Compound & Symmetry & Case & Method & Shortest Pb–S bond length, q = 0 [Å] & Pb off-site displacement, q = 0 [Å] & Shortest Pb–S bond length, q = -1 [Å] & Pb off-site displacement, q = -1 [Å] & Shortest Pb–S bond length, q = -2 [Å] & Pb off-site displacement, q = -2 [Å] \\
\hline
1T-hafnium(IV) sulfide & P-3m1 & Pb dopant on a Hf site & DFT-HSE06 & 2.62 & 0.00 & 2.70 & 0.02 & 2.75 & 0.01 \\